First-principles data

Q: What does B3LYP-D4/C-PCM with no outer waters give for [Hf(H3SiO4)2(OH)2(H2O)2] (solvent: water) (octahedral, singlet, ligand bound by 2 O, protonated at O ×6; ligand, in any protonation state: silicate)?
A: The O–H bond length of the H with the most positive partial charge is 0.971 Å, the ZPE correction is 442.2 kJ/mol and the coordination number of the Hf center is 6.

Q: What does transition-state theory on rev-vdW-DF2//r2SCAN+rVV10 give for the reaction O-H* + MoOCl4 → O-MoOCl3* + HCl on model native oxide of Cu: Cu2O(100), bridging OH coverage 5.6 per nm² (A = 1.43 nm², P = 10 Pa) (remark: this method missed its lab check on sticking probabilities; a spin crossing wasn't calculated; with estimated vibrations)?
A: The common logarithm of the rate coefficient for the reverse process (per second) at 250 °C is 11.7 and the log10 of the reaction probability per surface collision at 250 °C is 0.0.

Task: estimate the ωB97M-V//ωB97X-D3(BJ) result for gaseous FeOBr2⁻ (anion of: dibromooxoiron).
Answer: spin degeneracy of the electronic ground state 6

Task: estimate the rev-vdW-DF2 result for an antiparallel bilayer of HfS2 on ZrS2 sliding from AbC AcB to AbC BaC stacking (sites lettered from the bottom, anions in capitals, strained to a common lattice) (remark: not checked against measurements; sensitive to the choice of valence shells).
Answer: interlayer binding energy (in AbC AcB stacking) 17.98 meV/Å², sliding barrier (out of AbC AcB stacking) 13.00 meV per unit cell, sliding barrier per area (out of AbC AcB stacking) 1.135 meV/Å², sliding barrier (out of AbC BaC stacking) 10.55 meV per unit cell and peak interlayer shear stress (out of AbC AcB stacking) 263 MPa

Q: What does r2SCAN+rVV10 give for an isolated slab with 8 metal-atom layers built from bulk ferroelectric Pca21 Hf0.5Zr0.5O2 in the (011) orientation (polar axis c, Hf and Zr in alternate planes, at +3% biaxial strain, with 1 × (OH⁻ added on the positive face and H⁺ added on the negative face) per 40 Å² cell) (remark: not checked against measurements)?
A: The effective coordination number CN_eff for cation plane 1, starting from the surface with positive polarization charge is 5.5, the effective coordination number CN_eff for cation plane 2, starting from the surface with positive polarization charge is 6.4, the effective coordination number CN_eff for cation plane 3, starting from the surface with positive polarization charge is 6.7, the effective coordination number CN_eff for cation plane 4, starting from the surface with positive polarization charge is 6.4, the effective coordination number CN_eff for cation plane 5, starting from the surface with positive polarization charge is 6.4 and the effective coordination number CN_eff for cation plane 6, starting from the surface with positive polarization charge is 6.3.

Q: What does DFT (r2SCAN) give for the bcc Mo(110)/S/bcc Mo(110) junction with 3.6 S atoms per nm² (stacking from bottom to top, close-packed rows parallel) (remark: this method missed its lab check; an idealized interface; it has moments that may be an artifact)?
A: The work of separation at the weakest cut is 4.33 J/m2.

Q: What does DD-PBE0 give for a-InGaZnO (In:Ga:Zn = 10:1:1) with one O atom replaced by N (relative to half a molecule each of N2 and O2, electron chemical potential at the CBM, O site originally bonded to In at 2.01, 2.12 and 2.14 Å) (remark: a learned potential made the glass; not checked against measurements, and a related check on crystals missed; one site in one model)?
A: The ΔE_f (charge +1) is 5.55 eV and the ΔE_f (charge -1) is 4.13 eV.

Task: estimate the r2SCAN-D4/SMD//B3LYP-D4 result for Zr–O bond cleavage by HF in the zirconium silicate cluster model Zr(OH)3-OSi(OH)3 in aqueous solution (3 additional explicit water molecules, 1 M etchant, pathway in which the metal first binds the incoming group) (remark: this method missed its lab check; the metal has fewer neighbors than in many solids, so may react far more easily than its film; the metal may hold too few waters; ωB97M-V's barriers on metals are below measured ones; forms with a further bridge, which can be much lower, were left out).
Answer: Gibbs energy of activation at 25 °C taken as the largest increase from the reactants or any preceding minimum 49.5 kJ/mol and log10 of the pseudo-first-order Eyring rate constant per bond in s⁻¹ at 25 °C and 1 mol/L etchant 4.1

Task: estimate the PBEsol + Landauer transport result for carbon incorporated interstitially at the asymmetric Σ75 (3 -4 0)/(2 -11 10) interface between CsCl-type NiAl grains misoriented by 52.2° (stability rank 3 (of 108 sites, from the most stable down) by ML interatomic potential, 0.81 solute atoms per nm² of area) (remark: the same calculation in r2SCAN missed its lab check on pure metals' clean boundaries; may depend on the cell's size; may not be converged).
Answer: ΔRA relative to the clean boundary 0.020 fΩ m², RA product 0.709 fΩ m², average reflection probability R for electrons incident from the (3 -4 0) grain 42.1 %, average reflection probability R for electrons incident from the (2 -11 10) grain 42.5 % and conductance per area from the Landauer formula 0.5967 ×10¹⁵ S/m²

Task: estimate the ωB97X-D3(BJ) result for gaseous GeHMe2⁻ (singlet, anion of: hydridodimethylgermanium).
Answer: zero-point energy 2.118 eV

Q: What does DFT-PBEsol give for wurtzite GaN with 25% Nd on the cation sublattice (fully relaxed, single Ga36Nd12N48 SQS) (remark: not checked against measurements)?
A: The k_t² is 4.5 %.

Task: estimate the r2SCAN+rVV10 result for a free-standing (111) slab of monoclinic (P21/c) HfO2 with 5 cation layers (each surface carrying 3 added HCl per 49 Å²) (remark: not checked against measurements; sensitive to the arrangement of H).
Answer: avg. O bond length (O CN = 4, lower-E_vac side) 2.16 Å, average Bader charge of O bonded to 4 cations at the surface with the lower vacuum level -1.33 e, mean length of the bonds from μ_2-OH to cations on the lower-vacuum-level face 2.16 Å, average Bader charge q(OH) at sites with 2 nearest-neighbour cations on the face of lower vacuum level -0.69 e, avg. bond length of H2O bound to 1 cation (lower-E_vac face) 2.20 Å and average H2O Bader charge on the termination with the lower vacuum level (species bound to 1 cation) 0.03 e

Task: estimate the PBE0-D3(BJ) result for the gas-phase reaction Nb(NtBu)Me3 → Nb(NtBu)Me2 + Me.
Answer: r(Nb-C), leaving ligand, reactant geometry 2.161 Å, total Wiberg-Mayer bond index to the leaving ligand 0.88, relaxed force constant (1/compliance constant) of the scissile bond 200 N/m, Bader fragment charge of the leaving ligand before dissociation -0.49 e and electronic dissociation energy with fragments kept at their geometries in the reactant 350 kJ/mol

Q: What does DFT (r2SCAN) give for an O atom (bonded to 1 Ga and 3 Zn; 3.84 Å from the defect) at interstitial H (charge +1; as a hydroxyl; nearest metals Ga at 2.2 Å, Zn at 2.4 Å, Zn at 2.5 Å, Zn at 2.6 Å and Ga at 2.7 Å) in a-GaZnO (Ga:Zn = 1:1) (remark: not checked against measurements; a learned potential made the glass; without the cell's charged background, about 0.2 eV higher per unit of positive charge; with the core hole its sign may differ)?
A: The initial-state contribution to the O 1s binding energy shift from the average over O atoms in the defect-free film is 0.62 eV and the initial-state O 1s core-level shift (CLS) from the same atom's binding energy in the pristine structure is 0.23 eV.

Q: What does ωB97X-D3(BJ) give for the gas-phase proton-transfer reaction MoO2F2 + N2H4 → MoO2(NH2NH)F + HF?
A: The newly formed Mo–N bond distance in product 1 is 1.94 Å, the Mayer bond order of the first product's new molybdenum–nitrogen bond is 1.16, the q_Mo (Hirshfeld, product 1) is 0.95 e, the r_H–F (new bond in product 2) is 0.93 Å and the MBO of the newly formed H–F bond in product 2 is 0.97.

Task: estimate the transition-state theory on RPBE//r2SCAN+rVV10 result for the reaction O-Ti(OiPr)3* + H2O → O-Ti(OH)(OiPr)2* + iPrOH (co-reactant's ligand exchange; following O-H* + Ti(OiPr)4 → O-Ti(OiPr)3* + iPrOH; the grafted Ti is bonded to one O and one OH of the surface) on amorphous InGaZnO4 with 6.9 OH per nm² (1.16 nm² cell) (remark: r2SCAN+rVV10 missed its lab check on barriers; one patch of a glass that a learned potential made; the products lie above the transition state).
Answer: log10 k_ads→TS (k in s⁻¹) at 400 °C 7.7

Q: What does RPBE//rev-vdW-DF2 give for decomposition of adsorbed CHOH to adsorbed CH and adsorbed OH on the Ir(211) surface (remark: not checked against measurements)?
A: The Δ_rE for separately adsorbed species is -0.58 eV.

Task: estimate the DFT (r2SCAN) result for wurtzite GaN with 16.7% In on the cation sublattice ((0001) film, ε_xx = ε_yy = -3%, single SQS cell (Ga40In8N48), single ferroelectric domain) (remark: not checked against measurements).
Answer: 33 component of the piezoelectric stress tensor e 0.49 C/m², 31 component of the piezoelectric stress tensor e -0.74 C/m², 15 component of the piezoelectric stress tensor e -0.48 C/m² and piezoelectric stress constant e31,f of a clamped thin film -0.87 C/m²

Task: estimate the r2SCAN with semicore states result for an In atom (bonded to 5 O at 2.06 to 2.45 Å) in a-InGaO (In:Ga = 2:1) (pristine, quenched model 1) (remark: such values missed their lab check, which had only other elements; a learned potential made the glass).
Answer: ¹¹⁵In NQCC (C_Q) 287 MHz

Task: estimate the ωB97X-D3(BJ) result for gaseous MgMe2 (name: dimethylmagnesium).
Answer: distance between the central Mg atom and a coordinating C atom 2.086 Å and C–Mg–C interatomic angle 180 deg

Task: estimate the rev-vdW-DF2 result for gaseous GeCl4 (from the crystal with space group P21/c, 4 formula units per primitive cell).
Answer: permanent electric dipole moment (μ) 0.00 D, lowest ω_harm 117 cm-1 and mean Ge–Cl bond distance 2.132 Å

Task: estimate the r2SCAN+rVV10//rev-vdW-DF2 result for SiFI* → SiF* + I* on the Si-terminated tetragonal MoSi2(112) surface (remark: not checked against measurements; the surface itself rearranges).
Answer: Δ_rE for separately adsorbed species -0.27 eV

Q: What does PBEsol ΔSCF on r2SCAN+rVV10 geometries give for a C atom (bonded to H and 2 C, and to Si of the surface) of intact adsorbed CoCp(CO)2 on clean Si(100)-p(2×2) surface with asymmetric dimers (θ = 0.85 nm⁻²) (remark: its lab check passed, but had no case like this; partly dissociated, with a bond stretched by over 18%)?
A: The C 1s binding energy (referenced to the vacuum level of the adsorbate-free surface, calibrated to one measured line) is 289.61 eV.

Q: What does transition-state theory on r2SCAN+rVV10 give for the reaction Mo(CO)6 → Mo(CO)5* + CO at a full inhibitor layer of trichloro(propyl)silane (bound by Si(nPr)Cl3 + H* → SiC3H7Cl2* + HCl; 2.7 per nm²), less one molecule per cell, on amorphous Al2O3 with 7.2 OH/nm² (A = 1.11 nm², P = 10 Pa) (remark: not checked against measurements; an unconfirmed saddle; one patch of a glass that a learned potential made; the slab has a lower form; with estimated vibrations)?
A: The Arrhenius activation energy of the surface reaction starting from the adsorbed state at 250 °C is 1.48 eV, the log10 of the prefactor of the reaction from the adsorbed state in s⁻¹ at 250 °C is 11.7, the base-10 logarithm of the unimolecular rate constant from the adsorbed state in s⁻¹ at 250 °C is -2.5, the common logarithm of the rate coefficient for the reverse process (per second) at 250 °C is 7.1 and the log10 of the reaction probability per surface collision at 250 °C is -12.1.

Task: estimate the r2SCAN+rVV10 result for O3 adsorbed on H-terminated 4H-SiC(0001), with one H on each top Si atom (coverage 1.02 per nm², reacted: split into OH (with H from the surface, on Si) and O2H (with H from the surface, on Si), 1 O-O bond opened) (remark: not checked against measurements; other products may be lower).
Answer: reactive adsorption energy relative to the gas-phase molecule (negative = exothermic) -7.63 eV

Task: estimate the DFT (r2SCAN) result for substitutional N on the O site in amorphous In-Ga-O (In:Ga = 3:1) (charge 0, with N bonded to Ga at 1.95 Å, In at 2.19 Å, In at 2.28 Å, In at 2.44 Å) (remark: a learned potential made the glass).
Answer: QTAIM charge of that N atom -1.22 e

Q: What does hybrid DFT (HSE06) give for B on Si's site next to Ga on Si's site in alpha-quartz SiO2 (P3221) (charge -1, spin 1/2, about C1 symmetry, nucleus: O with 1 B at 1.53 Å and 1 Ga at 1.91 Å, with the most spin)?
A: The ¹⁷O hyperfine coupling (A_xx + A_yy + A_zz)/3 is -53.5 MHz, the ¹⁷O anisotropic HFCC A_aniso (A∥ = A_iso + 2A_aniso) is -131 MHz, the ¹⁷O quadrupole coupling constant is -13.2 MHz, the η_EFG is 0.69, the net unpaired spin inside the atomic Voronoi polyhedron is 0.865 electrons and the PAW-sphere s spin population of the atom is 0.013 electrons.

Task: estimate the DFT (LDA) result for wurtzite ZnO with 33.3% Sr on the cation sublattice (zero stress, one Zn32Sr16O48 special quasirandom structure (SQS), single-domain) (remark: the same calculation in r2SCAN+rVV10 missed its lab check; uncertain, as one strain is very soft; linear only in small strains).
Answer: piezoelectric tensor component d33 43.4 pm/V, piezoelectric tensor component d31 -24.6 pm/V and piezoelectric tensor component d15 -36.0 pm/V

Task: estimate the hybrid DFT (HSE06) result for a pair made of a substitutional N impurity at the O site and a vacancy on the O sublattice in rock-salt MgO (lowest-energy configuration for each charge state) (remark: not checked against measurements).
Answer: relaxation volume of the defect with charge +1, electron chemical potential at the VBM 7.3 Å^3, relaxation volume (charge state +1, electron reservoir at the CBM) 17.7 Å^3, min. slope of formation energy vs. (001) biaxial tensile strain across orientational variants of the defect, q = +1, E_F = VBM -116 meV/%, maximum dE_f/dε over defect orientations for biaxial tensile strain in the (001) plane, q = +1, E_F at the VBM -81 meV/%, strain derivative of the defect formation energy for uniaxial stress along [110] (tensile strain positive), charge state +1, E_F at the VBM, minimum over defect orientations -55 meV/% and max. dE_f/dε over orientations (uniaxial stress ∥ [110], tensile ε > 0, q = +1, E_F = E_VBM) -23 meV/%

Task: estimate the B3LYP-D4/C-PCM with 12 explicit outer waters result for aqueous [Ta(C3H7NO2)(OH)5] (octahedral, singlet, ligand bound by 1 carboxyl O, protonated at amine N; ligand, in any protonation state: β-alaninate).
Answer: mean length of the Ta–O bonds to the ligand's carboxyl donors 2.160 Å, average Ta–OH bond length 1.979 Å, hydrogen-bond number N_HB (donor: solute, acceptor: outer waters) 4 and number of hydrogen bonds accepted from outer-sphere water molecules 6

Q: What does LAK on r2SCAN geometries give for an O atom (bonded to 4 In at 2.08 to 2.23 Å) in amorphous indium gallium zinc oxide with an atomic ratio of In:Ga:Zn = 3:1:2 (pristine, quenched model 2) (remark: such values missed their lab check; a learned potential made the glass)?
A: The ¹⁷O quadrupole coupling C_Q (eQV_zz/h) is 1.14 MHz.

Q: What does ωB97M-V/SMD//B3LYP-D4 give for F⁻ attack on a SiH2(GeH3)-GeH3 cluster representing SiGe with Si–Ge bond rupture in aqueous medium (3 extra explicit H2O, [etchant] = 1 M, associative alternative to the lowest pathway found) (remark: this method missed its lab check; rough, as a constrained structure stands in for a saddle; ωB97M-V's barriers for Ge and SiGe are far above those from measured etch rates)?
A: The Gibbs energy of activation at 25 °C taken as the largest increase from the reactants or any preceding minimum is 83.5 kJ/mol.